First-principles data

## Ga3N2P (Imm2)
DFT-LDA results
volume: 13.5 Å³/atom

## Sc2GaN3 (P63/mmc)
PET-MAD-S 1.6 (machine-learned potential) results
E_f: -1.49 eV per atom

## AgCuAl2 (Pmm2), +4.5% uniaxial strain along [001]
MACE-MPA-0 (machine-learned potential) results
elastic strain energy: 6.362 meV/atom
uniaxial stress (+ tensile, − compressive): 2.575 GPa

## WMoSe4 (P-3m1), +0.5% biaxial strain in the (0001) plane
PBE+D3(BJ) results
unit-cell edge length a: 3.293 angstrom
c: 25.43 angstrom
ρ_calc: 8.284 g/cm³
mean nearest-neighbour (NN) spacing: 2.533 angstrom
minimum distance from W to its nearest neighbors: 2.537 angstrom
distance from W to its farthest first-shell neighbor: 2.537 angstrom

## Y3PbVO8 (Cmcm)
PBE+U results
net magnetic moment μ: 0.00 μB per atom

## Ga2AlNAs2 (Pm)
r²SCAN results
ρ_calc: 5.026 g/cm³
mean nearest-neighbour (NN) spacing: 2.161 angstrom
unit-cell edge length a: 6.471 angstrom
unit-cell parameter b: 3.712 angstrom
c: 9.086 angstrom
β (conventional cell): 90.80 °

## MnPdF4 (Cmmm), alternating spin-up and spin-down (001) planes
GGA-PBEsol results
ρ_calc: 4.998 g/cm³
mean nearest-neighbour (NN) spacing: 1.953 angstrom

## Ge2Ga2Te5 (P-3m1)
DFT-LDA results
average DOS within approximately ±0.2 eV of the Fermi level: 0.366 states/eV per atom

## CoZr3Ni2Si3 (P3m1)
r2SCAN+rVV10 results
calculated band gap Eg: 0.00 eV

## HfNbTi2O8 (Pmmm), under 8 GPa pressure
rev-vdW-DF2 results
average DOS within approximately ±0.4 eV of the Fermi level: 0.381 states/eV per atom

## hafnium diselenide, 2D form
r²SCAN results
calculated minimum direct band gap: 1.766 eV

## In4PAs2Sb (R3m), +1% biaxial strain in the (0001) plane
SevenNet-l3i5 (machine-learned potential) results
elastic strain energy: 1.631 meV/atom
avg. in-plane stress (+ = tension): 0.845 GPa